First-principles data

Crystal; Symmetry; Case; Functional; Remark; Result
MgSnSb2; I-42d; O on Sb's site, in the growth that favours it most; r2SCAN+rVV10 with HSE06 band edges; -; formation energy for EF in the middle of the band gap 2.95 eV
orthorhombic HgMg3S4; Pmn2_1, #31; Mg-site vacancy, 4b lattice site, (x, y, z) = (0.25, 0.67, 0.0), growth limit where this defect forms most easily; r2SCAN with HSE06 band edges; further charges may be stable; formation energy for EF in the middle of the band gap 2.17 eV
(001)-oriented monoclinic Ga2Cu2TeSe3 surface; C2, #5; top layer Se, then Ga, from the bulk band edges; r²SCAN; -; IP 5.15 eV
NbS3-I; P-1; As on S's site, site 2i at 0.04 0.13 0.84, in the growth that favours it most; r2SCAN+rVV10 with HSE06 band edges; -; "energy of formation for net charge +1 with the electron chemical potential at the VBM 0.24 eV; energy of formation for net charge 0 with the electron chemical potential at the VBM 0.82 eV; energy of formation for net charge -1 with the electron chemical potential at the VBM 1.80 eV"
rhombohedral TaLiF6; R-3, #148; F-site vacancy; r2SCAN with HSE06 band edges; -; full width at half maximum of the emission band at room temperature for hole capture at charge 0 0.82 eV
CsIO3; R3m; (11-20) surface, ending in O over CsIO, from the bulk band edges; HSE06; -; IP 6.93 eV
(120)-oriented orthorhombic HgAg2SiS4 surface; Pmn2_1, #31; top layer Ag, then S, Hg (out of HgS), S (out of HgS) and S; r²SCAN; -; isotropic surface stress f (tensile positive) 0.1 N/m
orthorhombic Si2CN4; Aea2, #41; Ti interstitial; HSE06; -; PL band width W(300 K) for electron capture by the +1 state 0.81 eV